GeO4Rb2Tl2 (space group P2_1/m, No. 11)
functional: r²SCAN+rVV10
electron band mass: 0.86 m_0

C6H13FO5 (space group P2_1, No. 4)
functional: r²SCAN+rVV10
electron band mass: 3.20 m_0

AgCs2F6Li (space group P-3m1, No. 164)
functional: r2SCAN
electron band mass: 36.00 m_0

AuCl8Fe2Rb (space group P-1, No. 2)
functional: r²SCAN+U+rVV10
electron band mass: 31.00 m_0

BaNiO8P2 (space group P-3, No. 147)
functional: r²SCAN+U
electron band mass: 15.00 m_0

Fe3Ge2V2 (space group R3m, No. 160)
functional: r2SCAN
electron band mass: 0.61 m_0

BiCl3O3Sr3 (space group Pnma, No. 62)
functional: r2SCAN
electron band mass: 6.90 m_0

Be3P3Tb (space group R-3, No. 148)
functional: r2SCAN
electron band mass: 0.43 m_0

CuHfInS3 (space group P2_1/m, No. 11)
functional: r2SCAN
electron band mass: 0.90 m_0

C18H22N2O4 (space group P-1, No. 2)
functional: r²SCAN+rVV10
electron band mass: 3.20 m_0

C16H12Cl2N2S3 (space group C2/c, No. 15)
functional: r²SCAN+rVV10
electron band mass: 2.50 m_0

N6NpTh3 (space group R-3, No. 148)
functional: r2SCAN
electron band mass: 6.60 m_0

Ba3Ga2TiO8 (space group P-3m1)
functional: r2SCAN
electron band mass: 4.30 m_0

C12H12BF2N3O (space group P-1, No. 2)
functional: r²SCAN+rVV10
electron band mass: 4.90 m_0

Dy2K3O6Tm (space group C2/m, No. 12)
functional: r2SCAN
electron band mass: 0.67 m_0

AgSO3 (space group P21/c)
functional: r2SCAN
electron band mass: 1.30 m_0

Ba2N2NpO2 (space group I4/mmm, No. 139)
functional: r2SCAN
electron band mass: 1.00 m_0

C6FeFr2N6Zn (space group Fm-3m, No. 225)
functional: r2SCAN
electron band mass: 4.30 m_0

AgCrS4Zr (space group P2, No. 3)
functional: r2SCAN
electron band mass: 1.10 m_0

AuFrPo (space group Pmma, No. 51)
functional: r²SCAN+rVV10
electron band mass: 0.28 m_0

potassium oxalate (space group Pbam, No. 55)
functional: r2SCAN
electron band mass: 1.60 m_0

Cd2Na2SSe2 (space group C2/m, No. 12)
functional: r²SCAN+rVV10
electron band mass: 0.21 m_0

F8FeHg2Rb (space group P-1, No. 2)
functional: r²SCAN+U
electron band mass: 0.74 m_0

HfLiO4Sc (space group Imma, No. 74)
functional: r2SCAN
electron band mass: 0.86 m_0